First-principles data

Within r²SCAN, the (110) surface of Mg5NiZn4 (P4/mmm) (9.0 Å film) (remark: doubtful: the cells may differ in a second way, such as a distortion that only some of them made, so their differences needn't come from the stated change) is found to have a work function of 3.88 eV.